{"compound": "GaNbO4", "space_group": "P2/c", "method": "r²SCAN", "Δa/a (%) per 1% ΔV/V": 0.27, "Δb/b (%) per 1% ΔV/V": 0.42, "percentage change in lattice constant c for a volume change of 1%": 0.31}
{"compound": "CdMg2TeSe2", "space_group": "Cmc2_1, no. 36", "method": "r2SCAN+rVV10", "Δa/a (%) per 1% ΔV/V": 0.33, "Δb/b (%) per 1% ΔV/V": 0.35, "percentage change in lattice constant c for a volume change of 1%": 0.32}
{"compound": "MoTiN2", "space_group": "P4/mmm, no. 123", "method": "r²SCAN", "Δa/a (%) per 1% ΔV/V": 0.34, "percentage change in lattice constant c for a volume change of 1%": 0.32}
{"compound": "Ba3HfSn2O9", "space_group": "P-3m1", "method": "r²SCAN", "Δa/a (%) per 1% ΔV/V": 0.33, "percentage change in lattice constant c for a volume change of 1%": 0.33}
{"compound": "Pt8Ti", "space_group": "I4/mmm, no. 139", "method": "r²SCAN", "Δa/a (%) per 1% ΔV/V": 0.34, "percentage change in lattice constant c for a volume change of 1%": 0.33}
{"compound": "GaBiTeO6", "space_group": "P312, no. 149", "method": "r²SCAN", "Δa/a (%) per 1% ΔV/V": 0.23, "percentage change in lattice constant c for a volume change of 1%": 0.54}
{"compound": "anti-ThCr2Si2-type BiGd2O2", "method": "r²SCAN", "Δa/a (%) per 1% ΔV/V": 0.27, "percentage change in lattice constant c for a volume change of 1%": 0.46}
{"compound": "pentaniobium trisilicide (Nb5Si3)", "space_group": "I4/mcm, no. 140", "method": "r²SCAN", "Δa/a (%) per 1% ΔV/V": 0.30, "percentage change in lattice constant c for a volume change of 1%": 0.40}
{"compound": "MoZrO4", "space_group": "I4_1/amd, no. 141", "method": "r2SCAN+U", "Δa/a (%) per 1% ΔV/V": 0.33, "percentage change in lattice constant c for a volume change of 1%": 0.33}
{"compound": "Cu4Zr3Si4", "space_group": "Immm, no. 71", "method": "r²SCAN", "Δa/a (%) per 1% ΔV/V": 0.30, "Δb/b (%) per 1% ΔV/V": 0.38, "percentage change in lattice constant c for a volume change of 1%": 0.33}
{"compound": "hexagonal yttrium(III) hydroxide", "space_group": "P6_3/m, no. 176", "method": "r²SCAN", "Δa/a (%) per 1% ΔV/V": 0.44, "percentage change in lattice constant c for a volume change of 1%": 0.12}
{"compound": "WSc2Ba3O9", "space_group": "P-3m1, no. 164", "method": "r²SCAN", "Δa/a (%) per 1% ΔV/V": 0.33, "percentage change in lattice constant c for a volume change of 1%": 0.33}
{"compound": "AgAlSiTe4", "space_group": "I-4", "method": "r2SCAN+rVV10", "Δa/a (%) per 1% ΔV/V": 0.38, "percentage change in lattice constant c for a volume change of 1%": 0.24}
{"compound": "Mn3B4", "space_group": "Immm, no. 71", "method": "r²SCAN", "Δa/a (%) per 1% ΔV/V": 0.27, "Δb/b (%) per 1% ΔV/V": 0.43, "percentage change in lattice constant c for a volume change of 1%": 0.30}
{"compound": "SrZnO2", "space_group": "Pnma", "method": "r²SCAN", "Δa/a (%) per 1% ΔV/V": 0.42, "Δb/b (%) per 1% ΔV/V": 0.27, "percentage change in lattice constant c for a volume change of 1%": 0.31}
{"compound": "double perovskite strontium yttrium tantalate", "method": "r²SCAN", "Δa/a (%) per 1% ΔV/V": 0.32, "Δb/b (%) per 1% ΔV/V": 0.33, "percentage change in lattice constant c for a volume change of 1%": 0.33}
{"compound": "Ti3Se4", "space_group": "C2/m, no. 12", "method": "r²SCAN", "Δa/a (%) per 1% ΔV/V": 0.35, "Δb/b (%) per 1% ΔV/V": 0.30, "percentage change in lattice constant c for a volume change of 1%": 0.38}
{"compound": "Ca4Nb2O9", "space_group": "P21/c", "method": "r²SCAN", "Δa/a (%) per 1% ΔV/V": 0.34, "Δb/b (%) per 1% ΔV/V": 0.31, "percentage change in lattice constant c for a volume change of 1%": 0.36}
{"compound": "Sr3BaO4", "space_group": "Cmmm, no. 65", "method": "r²SCAN", "Δa/a (%) per 1% ΔV/V": 0.33, "Δb/b (%) per 1% ΔV/V": 0.34, "percentage change in lattice constant c for a volume change of 1%": 0.34}
{"compound": "columbite-type nickel metavanadate", "method": "r2SCAN+U", "Δa/a (%) per 1% ΔV/V": 0.34, "Δb/b (%) per 1% ΔV/V": 0.38, "percentage change in lattice constant c for a volume change of 1%": 0.28}
{"compound": "anti-Ruddlesden-Popper Sr4P2O", "method": "r2SCAN+rVV10", "Δa/a (%) per 1% ΔV/V": 0.33, "percentage change in lattice constant c for a volume change of 1%": 0.35}
{"compound": "Mo2Ba3O9", "space_group": "R-3c, no. 167", "method": "r²SCAN", "Δa/a (%) per 1% ΔV/V": 0.27, "percentage change in lattice constant c for a volume change of 1%": 0.46}
{"compound": "Ca5Ge3", "space_group": "I4/mcm, no. 140", "method": "r²SCAN", "Δa/a (%) per 1% ΔV/V": 0.27, "percentage change in lattice constant c for a volume change of 1%": 0.46}
{"compound": "TbNiIn2", "space_group": "Cmcm", "method": "r²SCAN", "Δa/a (%) per 1% ΔV/V": 0.25, "Δb/b (%) per 1% ΔV/V": 0.41, "percentage change in lattice constant c for a volume change of 1%": 0.33}